When the reaction O-H* + HfCl4 → O-HfCl3* + HCl at a full inhibitor layer of 2,2,6,6-tetramethyl-3,5-heptanedione (enol) (bound by Hthd + OH* → C11H19O2* + H2O; 1.4 per nm²), less one molecule per cell, on non-crystalline SiO2 with 4.1 surface OH groups per square nanometer (1.45 nm² cell, gas at 10 Pa) is calculated with transition-state theory on ωB97M-V//r²SCAN+rVV10 (remark: not checked against measurements; one patch of a glass that a learned potential made; the slab has a lower form; with estimated vibrations), the log10(r_net / s⁻¹) per site at 150 °C, competing reactions neglected is 4.2, the log10(r_net / s⁻¹) per site at 250 °C, competing reactions neglected is 4.1 and the log10(r_net / s⁻¹) per site at 350 °C, competing reactions neglected is 4.1.

When the reaction triazole → C2H2N3* + H* (by N-H scission, with the H going to the surface's N; triazole = 1,2,4-triazole) on bare TiN(100) (1.16 nm² cell, gas at 10 Pa) is calculated with transition-state theory on optB88-vdW//r²SCAN+rVV10 (remark: r2SCAN+rVV10 missed its lab check on sticking probabilities; the product can fall back, so it assumes a further step that takes 1 s), the log10(r_net / s⁻¹) per site at 150 °C, competing reactions neglected is 1.2, the log10(r_net / s⁻¹) per site at 250 °C, competing reactions neglected is -1.4, the log10(r_net / s⁻¹) per site at 350 °C, competing reactions neglected is -3.3 and the log10(r_net / s⁻¹) per site at 450 °C, competing reactions neglected is -4.6.

We ran transition-state theory on rev-vdW-DF2//r²SCAN+rVV10 on the reaction [C3H7O]* + HfCl4 → Cl* + [C3H7O]HfCl3 at a full inhibitor layer of isopropanol (bound by iPrOH → C3H7O* + ½ H2; 3.8 per nm²) on bare Ru(0001) (1.57 nm² cell, gas at 10 Pa) (remark: not checked against measurements; from a constrained structure, not a true saddle; the separated products may be too high; the top may be a constrained point on the way into the layer; with estimated vibrations) and found that its log10(r_net / s⁻¹) per site at 150 °C, competing reactions neglected is -5.8, its log10(r_net / s⁻¹) per site at 250 °C, competing reactions neglected is -4.8 and its log10(r_net / s⁻¹) per site at 350 °C, competing reactions neglected is -4.1.

When the reaction MoO2Br2 → MoO2Br2* (in which the surface's Si-N bond parts) at a full inhibitor layer of acetic acid (bound by AcOH + NH2* → C2H3O2* + NH3; 4.3 per nm²) on amorphous Si3N4, surface groups: 4.3 NH2/nm² + 4.3 NH/nm² (1.16 nm² cell, gas at 10 Pa) is calculated with transition-state theory on HSE06-D3(BJ)//r²SCAN+rVV10 (remark: not checked against measurements; its edge-sharing tetrahedra may be unusually reactive; one patch of a glass that a learned potential made; the product can fall back, so it assumes a further step that takes 1 s; the slab has a lower form; with estimated vibrations), the log10(r_net / s⁻¹) per site at 250 °C, competing reactions neglected is -2.4, the log10(r_net / s⁻¹) per site at 400 °C, competing reactions neglected is -4.9 and the log10(r_net / s⁻¹) per site at 550 °C, competing reactions neglected is -6.4.

When the reaction [C2H3O2]* + Hf(MeCp)2Me2 → Me* + [C2H3O2]Hf(MeCp)2Me* (Hf(MeCp)2Me2 = dimethylbis(methylcyclopentadienyl)hafnium) at a full inhibitor layer of acetic acid (bound by AcOH + OH* → C2H3O2* + H2O; 6.7 per nm²), less one molecule per cell, on amorphous HfO2 with 6.7 OH per nm² (1.19 nm² cell, gas at 10 Pa) is calculated with transition-state theory on rev-vdW-DF2//r²SCAN+rVV10 (remark: not checked against measurements; one patch of a glass that a learned potential made; the product can fall back, so it assumes a further step that takes 1 s; with estimated vibrations), the log10(r_net / s⁻¹) per site at 150 °C, competing reactions neglected is -23.7, the log10(r_net / s⁻¹) per site at 250 °C, competing reactions neglected is -22.1 and the log10(r_net / s⁻¹) per site at 350 °C, competing reactions neglected is -21.0.

We ran transition-state theory on rev-vdW-DF2//r²SCAN+rVV10 on the reaction O-H* + MoCl5 → O-MoCl4* + HCl at a full inhibitor layer of 1,2,4-triazole (bound by triazole + OH* → C2H2N3* + H2O; 2.7 per nm²) on amorphous Al2O3 with 7.2 OH per nm² (1.11 nm² cell, gas at 10 Pa) (remark: not checked against measurements; one patch of a glass that a learned potential made; the slab has a lower form; with estimated vibrations) and found that its log10(r_net / s⁻¹) per site at 250 °C, competing reactions neglected is 0.7, its log10(r_net / s⁻¹) per site at 400 °C, competing reactions neglected is 1.2 and its log10(r_net / s⁻¹) per site at 550 °C, competing reactions neglected is 0.9.

We ran transition-state theory on r²SCAN+rVV10 on the reaction MoO2Cl2 → MoOCl2* + O* at a full inhibitor layer of butanethiol (bound by BuSH → C4H9* + S* + ½ H2; 2.7 per nm²) on bare W(110) (1.48 nm² cell, gas at 10 Pa) (remark: not checked against measurements; from a constrained structure, not a true saddle; the adsorbed precursor is ionized, so this holds only at about one per cell; the inhibitors move aside, over an unknown barrier; with estimated vibrations) and found that its log10(r_net / s⁻¹) per site at 250 °C, competing reactions neglected is 4.2, its log10(r_net / s⁻¹) per site at 400 °C, competing reactions neglected is 4.2 and its log10(r_net / s⁻¹) per site at 550 °C, competing reactions neglected is 4.1.

We ran transition-state theory on optB88-vdW//r²SCAN+rVV10 on the reaction [C4H9O3P]H* + Hf(OtBu)4 → [C4H9O3P]Hf(OtBu)3* + tBuOH (Hf(OtBu)4 = tetrakis(tert-butoxo)hafnium) at a full inhibitor layer of butylphosphonic acid (bound by BuPO3H2 → PC4H10O3* + ½ H2; 5.4 per nm²), less one molecule per cell, on bare Cu(111) (1.48 nm² cell, gas at 10 Pa) (remark: not checked against measurements; a chelated product may be lower; a higher saddle may lie on the way; a product has no bond to the surface, and might desorb; an unconfirmed saddle; the reference layer relaxed to a lower form; the separated products may be too high; with estimated vibrations) and found that its log10(r_net / s⁻¹) per site at 150 °C, competing reactions neglected is -25.2, its log10(r_net / s⁻¹) per site at 250 °C, competing reactions neglected is -21.2 and its log10(r_net / s⁻¹) per site at 350 °C, competing reactions neglected is -18.5.

When the reaction C7H5O* + H2 → benzaldehyde + H* at a full inhibitor layer of benzaldehyde (bound by benzaldehyde → C7H5O* + ½ H2; 2.0 per nm²) on clean Mo(110) (1.54 nm² cell, gas at 10 Pa) is calculated with transition-state theory on r²SCAN+rVV10 (remark: this method missed its lab check on layers' densities and losses; a barrierless path may exist; the saddle covers only part of the step; the saddle may be that of another motion; the top comes before the co-reactant splits), the log10(r_net / s⁻¹) per site at 150 °C, competing reactions neglected is -30.3, the log10(r_net / s⁻¹) per site at 250 °C, competing reactions neglected is -20.8, the log10(r_net / s⁻¹) per site at 350 °C, competing reactions neglected is -15.6 and the log10(r_net / s⁻¹) per site at 450 °C, competing reactions neglected is -12.3.